| formula | space group | system | method | remark | result |
|---|---|---|---|---|---|
| RbBS3 | P21/c | N on S's site, site 4e at 0.06 0.7 0.87 | r²SCAN with HSE06 band edges | - | number of unpaired electrons (q = +1) 0.00; number of unpaired electrons (q = 0) 1; number of unpaired electrons (q = -1) 0.00 |
| antiperovskite Mn3SnN | Pm-3m | (111) surface, ending in N over Mn3Sn | r2SCAN | - | WF 4.90 eV |
| VGaO<sub>4</sub> | #12 | substitutional fluorine on the oxygen site, site 4i at 0.37 0 0.3 | r²SCAN with HSE06 band edges | further charges may be stable | donor level (+/0) above E<sub>v</sub> 2.92 eV; donor level (+/0) below E<sub>c</sub> 0.79 eV |
| Cu<sub>2</sub>SrF<sub>8</sub>(001) slab | #97 | top layer a half-occupied layer of Cu, then 4 F | r2SCAN | - | theoretical band gap at the surface 1.52 eV |
| C<sub>16</sub>H<sub>6</sub>O<sub>8</sub>Zn<sub>2</sub>(110) slab | #15 | top layer O, then O and H | r²SCAN+rVV10 | - | bulk CBM minus lowest unoccupied surface-state energy 0.11 eV; scalar surface stress ½ Tr f (positive if tensile) -0.4 N/m |
| alpha-Al<sub>2</sub>O<sub>3</sub> | - | vacancy on the aluminum sublattice neighboring hydrogen in an interstitial position | r2SCAN | the host may rearrange around v_Al–H_i(-4); v_Al–H_i(-4) may not be converged; v_Al can rearrange into a lower defect | pair binding energy (isolated defects minus complex) for (V<sub>Al</sub>-H<sub>i</sub>)<sup>4-</sup> from V<sub>Al</sub><sup>3-</sup> + H<sub>i</sub><sup>-</sup> -0.74 eV |
| Cu<sub>3</sub>Cr<sub>4</sub>P<sub>6</sub>O<sub>24</sub>(001) slab | #2 | top layer a half-occupied layer of O, then Cr, from the bulk band edges | r²SCAN+U | - | electron affinity 5.47 eV |
| CoLa<sub>2</sub>BaS<sub>5</sub>(102) slab | #140 | top layer La, then S | r2SCAN | - | surface energy γ 0.69 J/m² |
| Ti<sub>2</sub>ZrN<sub>4</sub> | #63 | - | r2SCAN | - | volume per atom 10.4 Å³/atom |
| Pt<sub>2</sub>Ge<sub>3</sub>(100) slab | #62 | top layer a half-occupied layer of Pt, then Ge, Ge and Pt | r2SCAN | - | mean specific surface energy 1.35 J/m²; average isotropic surface stress (positive = tensile) 0.7 N/m |
| Hf2AlSi2 | Immm | dilute Rh solute | r2SCAN | it replaces Al; with a chemical potential of -0.01 eV for the replaced atom | solution energy E<sub>sol</sub> (elemental solute reference) -2.45 eV |
| NH<sub>4</sub>SnSO<sub>4</sub>F(010) slab | #14 | top layer SnO, then SO | r²SCAN+rVV10 | - | surface energy γ 0.30 J/m² |
| Pt<sub>3</sub>Rb<sub>2</sub>S<sub>4</sub> | #69 | substitutional oxygen on the sulfur site | r²SCAN+rVV10 with HSE06 band edges | - | donor level (+/0) above E<sub>v</sub> 0.09 eV; donor level (+/0) below E<sub>c</sub> 2.28 eV; acceptor level (0/−) above E<sub>v</sub> 2.27 eV; acceptor level (0/−) below E<sub>c</sub> 0.09 eV |
| NiGaGe | F-43m | (111) surface, ending in Ge over Ni | r2SCAN | - | WF 4.89 eV |
| Fe5O7 | C2/m | (201) surface, ending in O over FeO | r2SCAN | - | WF 6.15 eV |
| polar orthorhombic HfO<sub>2</sub> | - | oxygen diffusion via vacancies, +2 charge state | r2SCAN | not checked against measurements | migration barrier for a second-nearest-neighbor hop of 2.54 Å 0.48 eV |
| CaFe2O4-type Sc<sub>2</sub>SrO<sub>4</sub> | - | scandium-on-strontium antisite | HSE06 | further charges may be stable | donor level (+/0) above E<sub>v</sub> 4.48 eV; donor level (+/0) below E<sub>c</sub> 0.67 eV |
| orthorhombic SiP | Cmc21 | P vacancy, site 4a at 0 0.11 0.35 | DD-RSH-CAM | - | donor level (+/0) above E<sub>v</sub> 0.33 eV; donor level (+/0) below E<sub>c</sub> 1.63 eV; acceptor level (0/−) above E<sub>v</sub> 0.75 eV; acceptor level (0/−) below E<sub>c</sub> 1.21 eV |
| C<sub>9</sub>H<sub>5</sub>N<sub>3</sub> | #14 | substitutional phosphorus on the nitrogen site, site 4e at 0.38 0.04 0.66, in equilibrium with the phases into which the crystal would decompose | r²SCAN+rVV10 with HSE06 band edges | - | defect formation energy E^f for a mid-gap Fermi level 2.04 eV |
| MgB<sub>9</sub>N | #166 | neutral vacancy on the boron sublattice, site 18h at 0.11 0.89 0.54, B-rich | r2SCAN | - | E<sub>f</sub> 4.19 eV |
| NbAu<sub>3</sub>Te<sub>4</sub> | #215 | substitutional molybdenum on the niobium site | r²SCAN+rVV10 with HSE06 band edges | - | zero-phonon energy for electron capture at a centre of charge +1 0.85 eV; reorganisation energy λ for electron capture by a centre of charge +1 0.05 eV; peak emission energy E<sub>em</sub> for electron capture at charge +1 (if radiative) 0.79 eV; emission FWHM at 300 K for electron capture in charge state +1 0.12 eV |
| chalcopyrite AgAlS2 | I-42d | Cr on Al's site, in the growth that favours it most | r²SCAN with HSE06 band edges | - | defect formation energy at the valence band maximum (q = +3) 1.06 eV; defect formation energy at the valence band maximum (q = +1) 0.21 eV; defect formation energy at the valence band maximum (q = 0) 1.26 eV; defect formation energy at the valence band maximum (q = -1) 3.34 eV; defect formation energy at the valence band maximum (q = -2) 6.72 eV |
| spinel MnYb<sub>2</sub>S<sub>4</sub>(110) slab | - | top layer YbS<sub>1.5</sub> (out of YbS<sub>2</sub>), then YbMnS<sub>2</sub> | r2SCAN | - | WF 5.03 eV |
| SrB<sub>2</sub>O<sub>4</sub> | #60 | substitutional nitrogen on the oxygen site, site 8d at 0.21 0.35 0.15 | HSE06 | - | donor level (+/0) above E<sub>v</sub> 0.80 eV; donor level (+/0) below E<sub>c</sub> 6.03 eV; acceptor level (0/−) above E<sub>v</sub> 2.94 eV; acceptor level (0/−) below E<sub>c</sub> 3.89 eV |
| Ta<sub>2</sub>O<sub>5</sub>(100) slab | #59 | top layer Ta<sub>2</sub>O<sub>5</sub>, then Ta<sub>2</sub>O<sub>5</sub> | r2SCAN | - | surface energy γ 0.87 J/m² |
| BiOSe(101) slab | #139 | top layer Bi, then O, from the bulk band edges | r2SCAN | - | ionisation energy 4.13 eV |
| spinel ZnGa2O4 | Fd-3m | Si on Ga's site, in the growth that favours it most | r²SCAN with HSE06 band edges | - | defect formation energy at the valence band maximum (q = +1) -2.88 eV; defect formation energy at the valence band maximum (q = 0) 1.49 eV |
| GaPtCa<sub>2</sub> | #160 | - | r²SCAN+rVV10 | - | E<sub>exf</sub> per unit area 42.0 meV Å⁻²; per-atom exfoliation energy 170 meV atom⁻¹; monolayer DOS at E<sub>F</sub> 0.83 per eV per atom; work function of the layer 2.69 eV; monolayer thickness between outermost atomic centers 3.46 Å |
| 2H-BaNiO3 | P63/mmc | Y on Ba's site | r²SCAN with HSE06 band edges | further charges may be stable | 300 K emission peak width (FWHM) for capture of a VBM hole by the 0 charge state 0.57 eV |
| Ba3GaSb3 | Pnma | (100) surface, ending in 3 Ba (out of Ba3Sb3) over 3 Sb (out of Ba3Sb3), 2 Ga, Ba3Sb3, Ba3Sb3, 2 Ga, Ba3Sb3, Ba3Sb3 and 2 Ga | r²SCAN+rVV10 | - | surface energy γ 0.55 J/m² |
| wurtzite-stannite CdCu<sub>2</sub>SiSe<sub>4</sub> | - | vacancy on the selenium sublattice, site 4b at 0.23 0.16 0.64 | HSE06 | further charges may be stable | transition level (2+/0) above E<sub>v</sub> 0.25 eV; transition level (2+/0) below E<sub>c</sub> 1.32 eV; transition level (0/2−) above E<sub>v</sub> 1.56 eV; transition level (0/2−) below E<sub>c</sub> 0.01 eV |
| In2AlSb3 | I-4m2 | (100) surface, ending in In2AlSb3 over In2AlSb3, from the bulk band edges | r²SCAN+rVV10 | - | ionisation energy 4.80 eV |